DFT results

Ca2Co2N3 [C2/m], at p = 15 GPa by GGA-PBEsol → magnetization M 0.00 Bohr magnetons per atom